Calculated properties

optB88-vdW gives Zr4TiAl3 (Fmmm, No. 69) a N(E) within ~0.2 eV of EF of 0.966 states/eV per atom, a degree of spin polarisation around EF of -8.33 % and a highest spin moment of any atom of 0.623 μB. HSE06 predicts that SrHfPb2O6 (F-43m, No. 216) has a calculated band gap of 4.19 eV. HSE06+D3(BJ) predicts that ordered GeS0.5Se1.5 (Cm, No. 8) has a calculated band gap of 2.12 eV. GGA-PBEsol predicts that Y4SnGeSe2 (P2/m, No. 10) has a N(E) within ~0.2 eV of EF of 0.282 states/eV per atom. GGA-PBEsol gives Gd2Pd6In (P-3m1, No. 164) a mean atomic volume of 18.5 A^3/atom. r²SCAN predicts that SbAlB2P4 (P3m1) has a mean atomic volume of 17.3 A^3/atom. HISS gives NbMoS4 (R3m, No. 160) a N(E) within ~0.2 eV of EF of 0.354 states/eV per atom. r2SCAN+rVV10 predicts that ludlockite PbFe4As10O22 (+0.5% equibiaxial strain in (001)) (remark: not the ground state) has a calculated band gap of 0.94 eV. GGA-PBEsol gives CdRhCl6 (R-3, No. 148) a ΔEf of -0.70 eV/atom. PET-MAD-S 1.6 (machine-learned potential) gives CsSrBiBr6 (P-31c, No. 163) a ΔEf of -1.78 eV/atom. HSE06 gives Mo3Ti2Se7Te3 (P3m1, No. 156) a N(E) within ~0.4 eV of EF of 0.342 states/eV per atom. LDA predicts that MgMn4S3Se2 (R3m, No. 160) (lattice parameters set to MgCd4S3Se2 values) has a highest spin moment of any atom of 4.747 μB. GGA-PBEsol gives Ba6Bi3O2 (I4/mmm, No. 139) a minimum optical phonon frequency ω_min at the Γ point (imaginary modes negative) of 25.75 cm⁻¹. GGA-PBEsol predicts that Sr2CdAg4Ga3 (P-4m2) has a ΔEf of -0.30 eV/atom. GGA-PBEsol gives BaCaAl2O5 (Cm, No. 8) (remark: doubtful) a b of 14.46 Å. PET-OMat-S (machine-learned potential) gives ordered Ta0.8Nb0.2Mo (P4/mmm, No. 123) a ΔEf of -0.16 eV/atom.